First-principles data

The γ-line for a rigid shift of 1/2[11̄0] on the (110) plane of zinc sulfide in F4̄3m was studied in HSE06 on r2SCAN geometries (remark: not checked against measurements), where its unstable SFE with both in-plane and out-of-plane relaxation equals 935 mJ/m². Within RPBE//rev-vdW-DF2, Al(C₂H₅)Cl₂* dissociation into AlCl₂* and C₂H₅* on the Al/Rh-terminated RhAl(110) surface is found to have an activation barrier relative to the adsorbed reactant of 0.39 eV and a transition-state energy relative to the gas-phase reactant of -0.36 eV. the polar dissociation of an isolated GaCl₂(NSi₂H₆) molecule to GaCl(NSi₂H₆)⁺ and Cl⁻ by electron impact was studied in ωB97M-V//ωB97X-D3(BJ) (remark: not checked against measurements), where its Eth (thermochemical, 0 K) equals 7.98 eV. A Ta atom (bonded to 5 N at 2.29 to 2.37 Å, 1 Ta at 2.82 Å and 1 Hf at 3.16 Å; in the electrode's outer plane) in a stack of (001)-oriented monoclinic HfO₂ between (001)-oriented TaN electrodes was studied in LAK ΔSCF on r2SCAN geometries (remark: atoms' shifts narrowly missed their lab check; one small model of the interface; the stack has a lower, rebuilt form), where its Ta 4f chemical shift with respect to TaF₅ vapour (solid's binding energy from the Fermi level, vapour's from the vacuum level) equals -12.19 eV and its Ta 4f core-level shift relative to the mean binding energy inside the electrode equals -0.32 eV. Within RPBE, diffusion of Al-site Pd via Al vacancies in aluminum (path: the lowest for long-range travel) (remark: a rival form or path lies close; the same calculation in PBEsol missed its lab check) is found to have a lowest principal value of the migration dipole tensor, P_saddle − ⟨P_ground⟩ with the ground state averaged over its orientations (positive when it dilates the lattice) of -0.1 eV, an intermediate principal component of the activation elastic dipole, saddle point minus orientation-averaged ground state (positive if it expands the crystal) of 2.9 eV and a ΔP_max, largest principal elastic dipole of the transition state after subtracting the orientation-averaged ground-state dipole (positive for dilatation of the crystal) of 4.9 eV. the gas-phase reaction YCl3 → YCl2 + Cl was studied in PBE0-D3(BJ) (remark: not checked against measurements), where its bond dissociation enthalpy at 298 K equals 509.0 kJ/mol and its reaction entropy at 298 K and 1 bar equals 134 J/(mol K). the gas-phase reaction ClF3 → ClF2 + F was studied in CCSD(T)//PBE0-D3(BJ) (remark: not checked against measurements), where its bond dissociation enthalpy at 298 K equals 190.1 kJ/mol. Within harmonic transition-state theory on r2SCAN+rVV10//rev-vdW-DF2, SiH₂Br_ads → SiH₂_ads + Br_ads on silicon-terminated Mo₃Si(110) (remark: the same calculation in rev-vdW-DF2 missed its lab check on barriers) is found to have a log10 of the forward rate coefficient in s⁻¹ at 200 °C of 12.1, a log10 of the forward rate coefficient in s⁻¹ at 300 °C of 12.2, a log10 of the forward rate coefficient in s⁻¹ at 400 °C of 12.2 and a log10 of the backward rate constant in site⁻¹ s⁻¹ at 300 °C and unit coverages of 10.1. An inhibitor layer of phenol (bound by phenol → C6H5O* + H*, opening a bond of the surface) on amorphous Si₃N₄ with 4.3 NH₂ and 4.3 NH per 100 Å² of surface (0.9 molecules per nm² in a 1.16 nm² surface cell) was studied in r2SCAN+rVV10 (remark: one patch of a glass that a learned potential made; sensitive to the site; the slab has a lower form), where its mean O-Si bond length to the surface equals 1.68 Å, its mean Q_Bader of a molecule's largest adsorbed fragment equals -0.87 e and its shift in the slab cell's dipole moment on inhibitor coverage, relative to the uninhibited surface (positive end towards vacuum counted as positive) equals -0.12 e Å. One NO molecule in organosilica glass (SiCOH) with Si:CH3 = 3:1 (model composition Si₃₀C₁₀O₅₅H₃₀) was studied in rev-vdW-DF2 on r2SCAN+rVV10 geometries (remark: not checked against measurements; the glass is a bond-switching model; the search can miss sites where the gas takes an electron or reacts; in some cells a lower site may be missing), where its solution energy at the most stable site (relative to the free gas, negative if bound, median of 5 cells) equals -0.26 eV. An O atom (in C2H3O2; bonded to C, and to 2 La of the surface; one of 2 alike) of reacted acetic acid (split into C2H3O2 (on La) and H (on O)) on clean h-La₂O₃(0001) surface (surface coverage 0.83 nm⁻²) was studied in r2SCAN on r2SCAN+rVV10 geometries (remark: other products may be lower), where its O Bader charge (ground state) equals -1.29 e. The etch step (*O)3SiF + SF4(g) → (*O)2SiF2 + *OSF3 (SF4 breaking the Si-O back bond) on a-SiO₂ (4.1 OH/nm²) (at the silicon atom that originally has one 1.58 Å Si-F bond and 1.60, 1.61 and 1.63 Å Si-O bonds, losing the 1.60 Å bond, 1.45 nm² per cell) was studied in transition-state theory on r2SCAN+rVV10 (remark: this method missed its lab check on barriers; one patch of a glass that a learned potential made; one site of one small amorphous model; the reference surface relaxed to a lower form; the surface is metastable, as it has a lower form), where its decadic logarithm of the barrier-crossing frequency per vacant site in s⁻¹ from the gas at 1 Torr and 25 °C equals -6.5, its decadic logarithm of the barrier-crossing frequency per vacant site in s⁻¹ from the gas at 1 Torr and 250 °C equals -3.5, its decadic logarithm of the barrier-crossing frequency per vacant site in s⁻¹ from the gas at 1 Torr and 600 °C equals -1.7, its log10 of the rate constant in s⁻¹ for reaction from the adsorbed state at 25 °C equals -3.7, its log10 of the rate constant in s⁻¹ for reaction from the adsorbed state at 250 °C equals 2.8 and its log10 of the rate constant in s⁻¹ for reaction from the adsorbed state at 600 °C equals 6.3. cluster of 4 Al atoms on Ir(111) (lowest-energy geometry found, no chemical reaction with the support) was studied in RPBE (remark: the same calculation in r2SCAN+rVV10 missed its lab check), where its −E_form per atom of the adsorbed cluster, relative to isolated adatoms (positive = stable) equals 0.16 eV, its adatom detachment energy (one atom, final state an isolated adatom) equals 0.12 eV, its ΔE per atom relative to bulk metal equals -0.94 eV, its Eb/n relative to isolated gas-phase atoms (positive = bound) equals 4.10 eV and its ΔE of fission into supported clusters of size 2 and 2 equals 0.48 eV. Within transition-state theory on rev-vdW-DF2//r2SCAN+rVV10, the reaction HfCp(NMe2)3 → C11H22HfN3* + H* (by C-H scission; HfCp(NMe2)3 = (cyclopentadienyl)tris(dimethylamido)hafnium) at a full inhibitor layer of (dimethylamino)trimethylsilane (bound by SiMe3(NMe2) → SiC5H14N* + ½ H2; 2.0 per nm²) on clean W(110) (1.48 nm² surface unit cell, gas-phase pressure of 10 Pa) (remark: not checked against measurements; assumes that the H is carried off; the inhibitors move aside, over an unknown barrier; with estimated vibrations) is found to have a log₁₀ of the net reaction rate per surface site (s⁻¹) at 150 °C, side reactions ignored of -14.5, a log₁₀ of the net reaction rate per surface site (s⁻¹) at 250 °C, side reactions ignored of -13.1 and a log₁₀ of the net reaction rate per surface site (s⁻¹) at 350 °C, side reactions ignored of -12.1. Within rev-vdW-DF2, CH3CHCH2 adsorbed on Ru(10-15) is found to have a ΔZPE_ads of -0.01 eV, a net atoms-in-molecules (AIM) charge of the adsorbate of -0.22 e, a ΔΦ upon adsorption (1 adsorbate per 1.35 nm²) of -0.37 eV and a largest harmonic frequency of the adsorbed species of 3055 1/cm. a single Cu adatom at an A-type step on Cu(111) was studied in RPBE (remark: the same calculation in r2SCAN+rVV10 missed its lab check on barriers), where its Ea for hopping on the upper terrace equals 0.056 eV, its activation energy for adatom hopping along the foot of the step equals 0.292 eV, its step-descent barrier by hopping, from the upper step edge equals 0.487 eV, its saddle-point energy for hopping down the step relative to the terrace-diffusion saddle point equals 0.411 eV, its interlayer diffusion barrier by the exchange (push-out) mechanism, from the upper step edge equals 0.403 eV and its ESB for descent by exchange (descent transition state relative to terrace transition state) equals 0.328 eV. Within DD-PBE0, N on O's site in amorphous In-Ga-Zn oxide (In:Ga:Zn = 1:1:4) (Fermi level at the conduction band minimum, against ½N2 and ½O2) (remark: a learned potential made the glass; not checked against measurements, and a related check on crystals missed) is found to have a standard deviation of the formation energy over sites, charge state +1 of 0.35 eV and a standard deviation of the formation energy over sites, charge state -1 of 0.34 eV. O-site C next to Zr-site Al in monoclinic zirconia in P2₁/c (charge +3, at a 3-fold site of O, C1 symmetry, local vibrational mode: the 3rd highest of 3) was studied in r2SCAN (remark: its lab check passed, but had no case like this; may lie within the host's longitudinal optical band), where its wave number within the harmonic approximation equals 828 1/cm and its harmonic LVM frequency (defect carbon as ¹³C instead of ¹²C) equals 821 1/cm. S on O's site in alpha-Al2O3 in R-3c (net spin 1 μB at charge +1 and 0 μB at charge 0) was studied in HISS + one-dimensional multiphonon theory with HSE06 coupling (remark: one charge is never the lowest (negative U); such values missed their lab check badly, and real capture can be far faster), where its hole-capture cross section of the 0 charge state at 300 K, direct multiphonon process equals 5.3e-17 cm². the vapor-phase conversion of NbF₅ and Si₂H₆ into NbHF₄ and SiH₃SiH₂F by exchange of ligands was studied in PW6B95-D3(BJ)//ωB97X-D3(BJ) (remark: not checked against measurements), where its 298 K reaction enthalpy equals 43.2 kJ/mol. The reaction Ru(PhEt)(Et-chd·H)* + H2 → RuH(PhEt)* + Et-chd·H2 on O-Ru(PhEt)(Et-chd·H)* on a-TiO₂ (4.1 OH per nm²), formed by reaction of Ru(PhEt)(Et-chd) with O-H* (1.46 nm² surface unit cell, gas-phase pressure of 10 Pa) was studied in transition-state theory on HSE06-D3(BJ)//r2SCAN+rVV10 (remark: not checked against measurements; a higher saddle may lie on the way; a lower path may exist; one patch of a glass that a learned potential made; the precursor's own reaction is doubtful; the saddle may be that of another motion; with estimated vibrations), where its log10[k(250 °C)/s⁻¹] for the adsorbed precursor state reacting equals -1.1. the aqueous cleavage of the Si-O bond of Si(OH)2-O in the ring Si(OH)2O(Si(OH)2O) (a cluster model of strained SiO2) by H3PO4 (3 extra explicit H2O, [etchant] = 1 M, associative pathway) was studied in LC-ωPBE-D3(BJ)/SMD//B3LYP-D4 (remark: this method missed its lab check; the change with temperature is unreliable), where its log10 of the reaction rate per bond in 1/s from the Eyring equation at 80 °C with 1 M etchant equals 8.4 and its log10 of the reaction rate per bond in 1/s from the Eyring equation at 160 °C with 1 M etchant equals 7.4. Within PBE0-D3(BJ)//ωB97X-D3(BJ), the gas-phase dissociative ionization e⁻ + Hf(SMe)4 → Hf(SMe)3⁺ (rearranged) + SMe + 2 e⁻ (remark: not checked against measurements) is found to have an Eth (thermochemical, 0 K) of 10.13 eV. Within ωB97M-V/C-PCM//B3LYP-D4, the aqueous cleavage of the Si-O bond of SiF-O at a corner of the cube Si8O12, whose other corners bear H (a cluster model of SiO2) by water (competing associative path, not the lowest found, 3 extra explicit waters, pure water) (remark: this method missed its lab check) is found to have an effective activation Gibbs energy at 25 °C (maximum rise above the lowest preceding minimum, reactants included) of 70.5 kJ/mol.